| Crystal | Symmetry | System | Functional | Remark | Result |
|---|---|---|---|---|---|
| pre-reactive complex for the protonolysis reaction Ti(CH₃)Cl₃ + H₂O₂ → Ti(CH₃)(OOH)Cl₂ + HCl in the gas phase | - | calculated as a singlet | ωB97X-D3(BJ) | - | Ti-Cl internuclear distance for the bond broken in going from reactants to products 2.23 Å; Mayer bond order of the reaction's scissile Ti–Cl bond 0.98; H-O internuclear distance for the bond broken in going from reactants to products 0.98 Å; Mayer bond order of the reaction's scissile H–O bond 0.93; Ti-O bond distance (bond that forms during the reaction) 2.29 Å; Mayer bond order (MBO) of the Ti–O bond created during the reaction 0.32 |
| bare Si(100) slab with p(2×2) dimer buckling | - | C atom (bonded to 3 H and C; one of 4 alike) of intact adsorbed Zr(NEtMe)4, areal coverage of 0.42 per square nanometer | HSE06 ΔSCF on r2SCAN+rVV10 geometries | not checked against measurements; partly dissociated, with a bond stretched by over 18% | ΔBE(C 1s) relative to the C bonded to 3 H and C in gaseous tetrakis(ethylmethylamino)zirconium 0.15 eV |
| C | Fd3̄m | defect pair of a substitutional sulfur impurity and a substitutional boron impurity, charge 0, spin 1/2, about Cs symmetry, nucleus: S with 3 C at 1.70 to 1.76 Å and 1 B at 1.72 Å, part of the defect and with the most spin | HSE06 | - | net spin within the atom's Voronoi cell 0.345 electrons; s-orbital spin population in the atom's PAW sphere 0.018 electrons; p-projected spin magnetization within the atom's PAW sphere 0.142 electrons; integrated d spin density inside the atomic PAW sphere 0.118 electrons |
| the reactant complex of the gas-phase ligand exchange Ni(tmeda)Cl2 + AlI3 → Ni(tmeda)ClI + AlClI2 | - | triplet; tmeda: tetramethylethylenediamine | PBE0-D3(BJ)//ωB97X-D3(BJ) | not checked against measurements | ΔH(298 K) relative to separated reactants -127.5 kJ mol⁻¹ |
| wurtzite GaN | P63mc | Mn on Ga's site next to S on N's site, net spin 4 μB at charge +1 and 5 μB at charge 0, in a metastable form at charge +1 | DD-r2SCAN + one-dimensional multiphonon theory with HSE06 coupling | the carrier changes its orbital on the way; other routes probably dominate; such values missed their lab check badly, and real capture can be far faster | σn (direct multiphonon, 300 K, q = +1) 1.5e-21 cm² |
| amorphous multicomponent oxide with In, Ga and Zn cations in a mole ratio of 4:1:1 | - | O atom (bonded to 1 In and 3 Zn at 1.99 to 2.22 Å), undefected host, quenched structure no. 5 | LAK on r2SCAN geometries | such values missed their lab check; a learned potential made the glass | ¹⁷O NMR quadrupolar coupling parameter C_Q -1.63 MHz |
| Al₃Zr | I4/mmm | free-standing (101) slab, 2 nm thick,, D0_23 structure, 41-layer slab, both surfaces Al-terminated, cut plane 0.49 Å above the next Al layer | RPBE on rescaled r2SCAN geometries | this method missed its lab check on elements' work functions | work function 4.51 eV |
| beta-Si3N4 | P63/m | interstitial Ag | DD-RSH-CAM | a lower state may be missing; less sure for a partly filled d or f shell; a charge may not be stable; this method missed its lab check | (0/+1) defect level above the top of the valence band 5.32 eV; (0/+1) defect level below the bottom of the conduction band 1.55 eV; (−1/0) defect level above the top of the valence band 5.56 eV; (−1/0) defect level below the bottom of the conduction band 1.31 eV |
| HfZrO4 | Pc | Si on Hf's site, net spin 0 μB at charge 0 and 1 μB at charge -1, in a metastable form at charge 0 | HISS | such values missed their lab check | Franck–Condon energy EFC in final charge state 0, from the ground-state geometry of initial charge state -1 2.32 eV |
| sapphire (Al₂O₃) | - | defect pair of the oxygen self-interstitial and a substitutional yttrium impurity at the aluminum site, charge +1, spin 1/2, about C1 symmetry, nucleus: Al with 6 O at 1.77 to 1.96 Å, 1.79 Å from the atom with the most spin | HSE06 | the isotropic part lacks core polarization | ²⁷Al principal hyperfine constant Aii (smallest in magnitude) -14.1 MHz; aluminum-27 A-tensor principal value ranked second by magnitude -18.2 MHz; largest-magnitude principal value of the ²⁷Al hyperfine tensor -18.9 MHz |
| AlAs | F-43m | Be on Al's site at the As core of the 30° Shockley partial, Burgers vector 1/6⟨112⟩, line along ⟨110⟩, glide plane (111), core structure: glide set, with its core atoms paired along the line, one defect per 16.1 Å of line | HSE06 on r2SCAN geometries | the same calculation in r2SCAN missed its lab check in Si; includes the potential of a charged line, which depends on the cell | Eb to the dislocation (Eb > 0 attractive), EF − E_VBM = 0.68 eV 0.31 eV; Eb to the dislocation (Eb > 0 attractive), EF − E_VBM = 1.34 eV 0.31 eV |
| BPSG (Si₂₈B₆P₄O₇₅ model, Si:B:P = 14:3:2) | - | reaction B-O + HBr → B-Br + H-O of one molecule with one B-O bond, at a representative 1.36 Å B–O bond, attacked B coordinated by 3 O, leaving O by 1 B and 1 Si, B–O–Si angle 137° | PBE0-D3(BJ) on r2SCAN+rVV10 geometries | the glass is a bond-switching model | calculated Eg(Γ) before the molecule arrives 7.73 eV; calculated supercell band gap at Γ with the unreacted molecule nearby 7.61 eV |
| the reaction NiCl2* + Si* → NiCl* + SiCl* on Ni/Si-terminated NiSi(010) (axes b < a < c) | - | - | rev-vdW-DF2 | the barrier may be too low, as DFT didn't follow the whole path | d(Ni–Cl) at the transition state for the bond being cleaved 2.21 Å; length of the forming Cl-Si bond in the transition state 2.74 Å; rigid-slab imaginary frequency at the first-order saddle point, given as a positive number 71 cm^-1; net Bader charge on the adsorbate in the activated complex -0.74 e; ΔE_ZPE‡ for the forward reaction 0.00 eV |
| adsorbate-free Y₂O₃(111) (bixbyite) | - | top Y atom (originally bonded to 5 O) carrying 2 OCH3 (the surface has 2 H on its O atoms), 1.94 nm² slab cell | r2SCAN+rVV10 | - | Bader charge q of the yttrium atom 2.17 e; net Bader charge of all ligands -1.62 e; displacement of the Y atom toward the vacuum -0.05 Å; shortest bond length between the Y atom and the surface 2.12 Å; number of remaining Y–surface bonds 3 |
| amorphous Ga-Zn oxide (Ga:Zn = 2:1) | - | hydroxyl's H at interstitial H (charge +1) | LAK on r2SCAN geometries | such values missed their lab check, which had only other elements; a learned potential made the glass; some sites include a lasting rearrangement of the glass | mean magnitude of the ²H quadrupolar coupling constant C_Q over 32 sites 0.224 MHz; minimum magnitude of the ²H quadrupolar coupling constant C_Q over 32 sites 0.102 MHz; unsigned quadrupolar coupling C_Q of the ²H nucleus, greatest value among 32 sites 0.293 MHz; ²H NQCC (C_Q) magnitude scatter (1σ, N = 32 sites) 0.050 MHz; site-averaged ²H quadrupolar coupling magnitude abs(C_Q) over 12 sites with the host O bonded to 2 Ga 0.197 MHz; arithmetic mean of the ²H C_Q magnitudes at the 10 sites where the O carrying the H is bound to 1 Ga and 1 Zn 0.246 MHz |
| the reaction Ir(MeCp)(cod)* → Ir(cyclo[CH2CH2CHCHCH2CHCHCH])(MeCp)* + H* on Ir(100) | - | cod: 1,5-cyclooctadiene | rev-vdW-DF2 | this method puts whole depositions too far uphill; an adsorbate's ring lies on the surface, and has nearly left its metal; close to its periodic image, so may depend on the cell's size | surface reaction energy ΔE, each adsorbate in its own cell -3.39 eV |
| CH₃OH(ads) → CH₃O(ads) + H(ads) on Rh(211) with 1.7 nm⁻² of preadsorbed hexafluoroacetylacetonate | - | 1.78 nm² cell, hfac: hexafluoroacetylacetonate | rev-vdW-DF2 | this method missed its lab check on clean surfaces' barriers; the layer has a lower arrangement that the search missed; the search may have missed a lower arrangement of the layer; the clean surface's cell may differ in width | ΔETS relative to the clean surface (gas-phase reference for both) 0.12 eV |
| a-Ga-Zn-O (cation ratio Ga:Zn = 1:1) | - | O atom (bonded to 3 Ga; 2.80 Å from the defect) at an O vacancy holding one H (charge +1; as H on metal; the missing O was bonded to 1 Ga and 3 Zn; nearest metals Ga at 1.9 Å, Zn at 2.1 Å, Zn at 2.7 Å, Ga at 2.8 Å and Zn at 3.1 Å) | LAK on r2SCAN geometries | such values missed their lab check; a learned potential made the glass | ¹⁷O NMR quadrupolar coupling parameter C_Q 5.49 MHz |
| O vacancy near the interface of amorphous SiO₂ on monolayer MoS₂ | - | d = 3.5 Å from interface 2 into a-SiO₂, local coordination 2 × Si | TASK | one site in one model; one charge is only metastable; includes a wider rearrangement of the stack; not converged with the cell's size; the same calculation in HSE06 missed its lab check | thermodynamic charge transition level ε(+1/0) relative to the valence band maximum of monolayer MoS₂ -0.20 eV |
| the gas-phase ligand exchange InCl3 + SiF4 → InCl2F + SiClF3 | - | - | PBE0-D3(BJ)//ωB97X-D3(BJ) | not checked against measurements | enthalpy of reaction at 298 K 108.6 kJ mol⁻¹ |
| vacancy on the Ga site near the interface of Al₂SiO₅ and GaN (0001) | - | depth 0.8 Å in GaN, interface 1 = Ga-polar (0001) GaN meeting Al₂SiO₅, 3 N + 1 O nearest neighbours | HSE06 | one site in one model; a metastable level; the defect moves or rebonds away from this site; includes a wider rearrangement of the stack; not converged with the cell's size; this method missed its lab check | E(+2/+1) − EV, with EV of amorphous Al₂SiO₅ 2.01 eV; (+2/+1) charge transition level below the CBM of amorphous Al₂SiO₅ 3.70 eV |
| dissociative electron ionisation of an isolated ZrF₄(C₂H₄) molecule into ZrF₃(C₂H₄)⁺, atomic fluorine and 2 outgoing electrons | - | - | CCSD(T)//ωB97X-D3(BJ) | not checked against measurements | thermochemical onset at 0 K 13.16 eV |
| H₂* → 2 H* on Al/Ir-terminated IrAl(110) with 8.8 Cl atoms per nm² preadsorbed | - | slab cell with a surface area of 1.02 nm² | rev-vdW-DF2 | not checked against measurements; the surface itself rearranges | surface reaction energy ΔE, each adsorbate in its own cell -0.24 eV |
| zincblende ZnS | - | substitutional scandium impurity at the zinc site, N↑ − N↓ equivalent to 0 μB at q = +1 and 1 μB at q = 0 | r2SCAN | - | configuration coordinate displacement ΔQ for the +1/0 transition 1.55 amu^½ Å; largest single-atom relaxation between charge states +1 and 0 0.07 Å |
| a-Ga-Zn-O (cation ratio Ga:Zn = 5:1) | - | O atom (bonded to 3 Ga at 1.87 to 1.95 Å), undefected host, quenched structure no. 5 | LAK on r2SCAN geometries | such values missed their lab check; a learned potential made the glass | ¹⁷O NMR quadrupolar coupling parameter C_Q 5.34 MHz |
| gaseous InMe2(Me-amd) | - | name: (N,N'-dimethylacetamidinato)dimethylindium | G0W0@ωB97X-D3(BJ)//ωB97X-D3(BJ) | not checked against measurements | ionisation energy of occupied level 2, counted from the highest, degenerate levels grouped 8.9 eV; ionisation energy of occupied level 3, counted from the highest, degenerate levels grouped 9.4 eV; ionisation energy of occupied level 4, counted from the highest, degenerate levels grouped 10.4 eV; ionisation energy of occupied level 5, counted from the highest, degenerate levels grouped 11.6 eV; ionisation energy of occupied level 6, counted from the highest, degenerate levels grouped 12.4 eV; ionisation energy of occupied level 7, counted from the highest, degenerate levels grouped 13.3 eV |
| rhodium cluster (n = 5) on a bare IrO₂(110) substrate | - | most favorable adsorption geometry found, cluster unreacted with the surface | PBEsol | the same calculation in r2SCAN+rVV10 missed its lab check; the thin slab distorts | binding energy per atom relative to isolated adatoms (positive = bound) 1.19 eV; E_form per atom (vs. bulk metal) 1.20 eV; per-atom atomization energy of the supported cluster, to free atoms and the bare surface 5.47 eV; binding energy relative to separate adsorbed clusters of 3 and 2 atoms (positive if bound) 2.27 eV |
| reaction Ni(CO)* → Ni* + CO* on Si-terminated NiSi2(111) precovered with 15.6 Ni per nm² | - | slab cell with a surface area of 1.15 nm² | RPBE//rev-vdW-DF2 | the clean surface's value is doubtful | ΔETS relative to the clean surface (gas-phase reference for both) 0.36 eV |
| amorphous In-Zn oxide (In:Zn = 2:1) | - | O atom (bonded to 3 In and 1 Zn; 3.62 Å from the defect) at interstitial H (charge -1; as a hydroxyl; nearest metals In at 2.2 Å, In at 2.5 Å, Zn at 2.5 Å, In at 2.9 Å and Zn at 3.2 Å) | r2SCAN | not checked against measurements; a learned potential made the glass; it may ionize in a larger cell; metals trap two of the electrons, and in HSE06 such forms are almost never as stable as charge +1; without the cell's charged background, about 0.2 eV higher per unit of positive charge; with the core hole its sign may differ | initial-state ΔBE(O 1s) vs. the O mean in the defect-free film -0.59 eV; O 1s BE shift (initial state only, same atom, defective minus pristine) -0.24 eV |
| O adatom on Ag(110) | - | - | PBEsol | not checked against measurements | atomic adsorption energy with respect to the isolated atom (negative means binding) -3.964 eV |
| Pt(CH₃)₂(CO)₂/PtSi(011) (b < a < c setting, Si-terminated) with 5.7 I/nm² preadsorbed | - | slab cell with a surface area of 1.58 nm² | r2SCAN+rVV10//rev-vdW-DF2 | the same calculation in rev-vdW-DF2 missed its lab check on clean surfaces; the surface itself rearranges | adsorption energy (negative values indicate binding) -0.53 eV |
| pristine GaAs(110) | - | F atom (bonded to Ga of the surface; F-surface Ga 1.76 Å) of reacted NF3 (split into FN (on As and Ga) and 2 × F (on Ga)), areal coverage of 0.74 per square nanometer | r2SCAN+rVV10 | other products may be lower | z − z(top heavy atom of the adsorbate-free surface) 1.1 Å |